Calculated properties

Sr2PdGe2 (space group C2/m) / r2SCAN+SOC / density of states within about 0.2 eV of the Fermi energy 0.508 states/eV per atom
RhPt2Bi4 (space group C2/m, No. 12), (0 0 1)-oriented surface, d_slab = 18.2 Å / r2SCAN+D3(BJ)-ATM / density of states within about 0.2 eV of the Fermi energy 0.496 states/eV per atom
MgZrZn2 (space group Fm-3m, No. 225), (1 1 0)-oriented surface, d_slab = 11.5 Å / GAM / density of states within about 0.2 eV of the Fermi energy 0.557 states/eV per atom
SrPdP (space group P-6m2), (11-20) surface, 6.1 Å film / r2SCAN+D3(BJ)-ATM+SOC / density of states within about 0.2 eV of the Fermi energy 0.998 states/eV per atom